Computed values

r2SCAN with HSE06 band edges predicts that a missing Ga atom in tetragonal AgMg₂GaS₄ (No. 121) (in the growth that favours it most) (remark: further charges may be stable) has a formation energy with Fermi level at valence band top (charge +3) of 1.51 eV, a formation energy with Fermi level at valence band top (charge +2) of 1.66 eV, a formation energy with Fermi level at valence band top (charge +1) of 2.19 eV, a formation energy with Fermi level at valence band top (charge 0) of 2.97 eV, a formation energy with Fermi level at valence band top (charge -1) of 4.53 eV and a formation energy with Fermi level at valence band top (charge -2) of 6.62 eV.
r2SCAN with HSE06 band edges gives N replacing S in rhombohedral ordered Mg₀.₈Hg₀.₂S (No. 160) (site 3a at 0 0 0.15) (remark: further charges may be stable) a zero phonon line (electron capture at charge 0) of 1.91 eV, a relaxation energy (electron capture at charge 0) of 0.66 eV, a mean phonon energy (electron capture at charge 0) of 41 meV, a lower bound on the Huang Rhys factor (electron capture at charge 0) of 15.8, a classical barrier to nonradiative capture (electron capture at charge 0) of 0.60 eV and an emission peak if radiative (electron capture at charge 0) of 1.25 eV.
r²SCAN predicts that tetragonal Sc₂IrPt(100) surface (No. 123) (a half layer of Sc termination above IrPt) has a work function of 2.53 eV.
HSE gives a tungsten–selenium divacancy in 2H-WSe₂ (No. 194) (remark: v_Se–v_W(-3) may not be converged) a binding energy (positive if they attract) (v_Se(-1) + v_W(-2) → v_Se–v_W(-3)) of 1.58 eV.
r²SCAN gives fcc Cu(110) surface (a half layer of Cu termination above Cu) a tensile surface stress averaged over directions of 1.7 N/m.
HSE predicts that Br replacing Se in orthorhombic In₂Se₃ (No. 44) (site 2a at 0 0 0.28) has a transition level above valence band (+1/0) of 1.12 eV and a transition level below conduction band (+1/0) of 0.01 eV.
r2SCAN with HSE06 band edges predicts that La on Ca's site in CaSeO4 (I41/a) (in equilibrium with the phases into which the crystal would decompose) has a formation energy with Fermi level in mid gap of 0.29 eV.
r2SCAN+rVV10 with HSE06 band edges predicts that La replacing Hf in 1T-HfS₂ (No. 164) (remark: further charges may be stable) has a transition level above valence band (+3/-1) of 0.20 eV and a transition level below conduction band (+3/-1) of 1.66 eV.
r2SCAN+rVV10 gives the (011) surface of BaLaAuTe2S (Cmcm) (ending in Au over Te) a surface energy of 0.53 J/m².
r2SCAN with HSE06 band edges gives interstitial Mg in trigonal ordered Mg₀.₁₂₅Zn₀.₈₇₅O (No. 156) (in the growth that favours it most) (remark: further charges may be stable) a formation energy with Fermi level in mid gap of 0.87 eV.
r2SCAN with HSE06 band edges predicts that interstitial S in chalcopyrite AgAlS2 (I-42d) has a zero phonon line (hole capture at charge -2) of 2.33 eV, a relaxation energy (hole capture at charge -2) of 0.43 eV, an emission peak if radiative (hole capture at charge -2) of 1.90 eV and an emission width at 300 K (hole capture at charge -2) of 0.37 eV.
r2SCAN with HSE06 band edges predicts that a H interstitial defect in monoclinic Sr₂P₂S₆ (No. 14) has a zero phonon line (electron capture at charge 0) of 2.22 eV, a relaxation energy (electron capture at charge 0) of 1.53 eV, an emission peak if radiative (electron capture at charge 0) of 0.69 eV and an emission width at 300 K (electron capture at charge 0) of 0.69 eV.
r2SCAN with HSE06 band edges gives F replacing O in monoclinic Sr₂V₂O₇ (No. 12) (site 4i at 0.37 0 0.71) a transition level above valence band (+1/0) of 3.10 eV and a transition level below conduction band (+1/0) of 1.79 eV.
r2SCAN+U predicts that C2/c FeSiO₃ clinopyroxene(110) surface (O termination above Fe, from the bulk band edges) has an ionization potential of 5.75 eV.
r²SCAN predicts that skutterudite LaPt₄Ge₁₂(100) surface (LaGe₄ termination above 4 Ge) has a work function of 3.92 eV.
r²SCAN predicts that a random alloy of ZnO0.967S0.033 (P63mc) has a mean nearest neighbour distances (Zn–O) of 1.98 Å and a mean nearest neighbour distances (Zn–S) of 2.25 Å.
r²SCAN predicts that Ga on Al's site next to a vacancy of N in wurtzite AlN (P63mc) (remark: at or just beyond a band edge in HSE06) has a transition level above valence band (-2/-3) of 5.34 eV.
r²SCAN predicts that monoclinic ordered TiGe₀.₇₅Si₀.₂₅(100) surface (No. 11) (Ti₂GeSi termination above 2 Ge) has a surface energy of 1.48 J/m².
r2SCAN+rVV10 predicts that monoclinic C₁₂H₈FeN₁₀(20-1) surface (No. 12) (H termination above H (out of NH), C, C (out of CH), H, a half layer of C, C, H (out of CH), N, N, N (out of NH), 2 C, 2 N and Fe, from the bulk band edges) has an ionization potential of 3.25 eV.
r²SCAN predicts that the (110) surface of PrPt (Cmcm) (ending in Pt over Pr) has a surface energy of 1.15 J/m².
r²SCAN predicts that trigonal Ca₉Sn₃O₂(10-10) surface (No. 164) (2 Ca termination above CaSnO, 2 Ca and CaSnO, from the bulk band edges) has an ionization potential of 3.34 eV.
r²SCAN gives marcasite FeTe₂(100) surface (Te termination above Fe) a tensile surface stress averaged over directions of 1.2 N/m.
r2SCAN+rVV10 predicts that a self-trapped electron in CuAu-ordered InAlAs2 (P-4m2) (remark: no self-trapped carrier was found) has a trapping energy of 0.00 eV.
HSE predicts that trigonal SrNi₂F₆(10-11) surface (No. 162) (F termination above F and Ni, from the bulk band edges) has an electron affinity of 1.92 eV.